Simulation summary

Crystal & Symmetry & Case & Theory & Remark & Result \\
\hline
amorphous oxide of Ga and Zn in the atomic ratio 1:5 & - & Zn atom (bonded to 4 O at 1.96 to 2.04 Å) (the higher in coupling of 2 such), melt-quench model no. 5, without defects & LAK on r²SCAN geometries & such values missed their lab check; a learned potential made the glass & ⁶⁷Zn quadrupole coupling constant (C_Q) 43.2 MHz \\
monoclinic hafnia & P2$_{1}$/c & interstitial H adjacent to Nb on the Hf site (H$_{\mathrm{i}}$–Nb$_{\mathrm{Hf}}$), μ$_{tot}$(q = +2) = 0 μB, μ$_{tot}$(q = +1) = 1 μB, q = +1 in a metastable atomic configuration & DD-r²SCAN + one-dimensional multiphonon theory with HSE06 coupling & the pair isn't bound at some charges; from an extrapolated curve; other routes probably dominate; such values missed their lab check badly, and real capture can be far faster & electron trapping cross-section at 300 K, direct multiphonon mechanism, trap charge +2 before capture 6.7e-20 cm² \\
Ge–O scission by HF$_{2}$⁻(aq) in the Ge(OH)$_{3}$-OSiH$_{3}$ cluster representing the oxide of SiGe & - & 1 M etchant, 2 more waters treated explicitly, associative channel & PBE0-D3(BJ)/SMD//B3LYP-D4 & this method missed its lab check & Δ‡G at 25 °C (greatest increase from the reactants or any preceding local minimum) 39.1 kJ/mol; log10 k (Eyring, per bond, k in s⁻¹, 25 °C, 1 M etchant) 5.9 \\
V interstitial in a-Ta$_{50}$Si$_{20}$N$_{30}$ & - & relaxed from the largest voids, site-averaged & r2SCAN & this method missed its lab check; a learned potential made the glass; an estimate, as the glass settled further at some sites; single hops understate the barrier to diffusion & dissolution energy at the saddle point of the lowest-barrier hop, relative to bulk V 1.12 eV \\
an O vacancy near the interface of HfO2/SiO2 on Si(001) (model 2) & - & 1.0 Å into the amorphous SiO2 from interface 3, the second interface of SiO2 with HfO2, at a site bonded to 2 Si & HISS & one site in one model; one charge is only metastable; not converged with the cell's size; the same calculation in HSE06 missed its lab check & thermodynamic charge-state transition energy (+2/0) from the top of the silicon valence band -0.01 eV \\
SiH(NMe2)3 adsorbed on bare bixbyite In2O3(111) & - & 0.56 intact molecules per nm² & RPBE-D3//r²SCAN+rVV10 & not checked against measurements; at best metastable, as a reacted form is lower in r2SCAN+rVV10 & adsorption energy E$_{ads}$ (negative = exothermic) -1.24 eV \\
HfSiO$_{4}$ (hafnium silicate) & I4$_{1}$/amd & Cu on the Hf site (Cu$_{\mathrm{Hf}}$), charge state +1, total spin 2, approximate point group C1 & r²SCAN on HSE06 geometries & a lower, rearranged state exists & total net spin on copper atoms 1.02 electrons; total net spin on hafnium atoms -0.02 electrons; total net spin on oxygen atoms 3.02 electrons; total net spin on silicon atoms -0.03 electrons \\
Ru$_{2}$Al$_{3}$ & I4/mmm & K diffusion via vacancies, Ru-substitutional, in a pair with V_Ru, rich limits at Δμ$_{i}$ = 0 or zero vacancy formation energy, whichever is reached first, without other compounds & r2SCAN & this method missed its lab check; may not be converged with the cell's size; diffusion in real samples may be far faster & activation energy for diffusion including vacancy formation in the ruthenium-rich limit 4.92 eV; activation energy for diffusion including vacancy formation in the aluminum-rich limit 3.01 eV \\